Simulation summary

At the r2SCAN+rVV10 level, NH4CdPO4·H2O in Pnma shows an in-plane electron effective mass of 0.48 m_0, a me* (DOS) of 0.50 m_0, a Nc at room temperature of 8.9e+18 cm^-3, an energy offset of the second conduction band from the first of 0.22 eV, a mh of 3.4 m_0 and an in-plane hole effective mass of 2.3 m_0.
According to r2SCAN+rVV10, monoclinic GeP in C2/m has an in-plane electron effective mass of 0.34 m_0, a me* (DOS) of 0.79 m_0, a Nc at room temperature of 1.8e+19 cm^-3, an energy offset of the second conduction band from the first of 0.24 eV, a mh of 0.40 m_0 and an in-plane hole effective mass of 0.75 m_0.